Calculated properties

| Formula | Space group | Theory | Remark | Mixing energy relative to Sr2Zn6In and Ba2Zn6In in the P-3m1 structure [meV/atom] |
|---|---|---|---|---|
| BaInSrZn6 | P3m1 | DFT (LDA) | doubtful: the cell and its end members may not have kept one structure | 4.931 |